Simulation summary

1. cubic Ir₃Cr [Pm3̄m, No. 221]: BEEF-vdW E_form -0.21 eV per atom
2. hexagonal ZnKP [P6̄m2, No. 187]: r2SCAN E_form -0.58 eV per atom